r²SCAN gives monoclinic Ca₃Ga₃Ir [C2/m, #12] a mean Bader charge (Ca) of 1.35 e, a mean Bader charge (Ir) of -1.61 e and a mean Bader charge (Ga) of -0.81 e.
r²SCAN gives monoclinic Cs₃EuF₇ [Cm, #8] a nearest neighbours (Eu–F) of 2.18 Å and a nearest neighbours (Cs–F) of 2.89 Å.